K2MgSb (potassium magnesium antimonide) (Cmcm) was studied in r2SCAN, where its bulk modulus K equals 15 GPa.
ZrTl3 intermetallic (I4/mmm) was studied in r2SCAN+rVV10, where its bulk modulus K equals 71 GPa.
(BF3)(SOF2)(CF4)2 (P1) was studied in r2SCAN+D4, where its bulk modulus K equals 7 GPa.
ZnIr2Se4 (zinc iridium selenide) (Fd-3m) was studied in r2SCAN, where its bulk modulus K equals 101 GPa.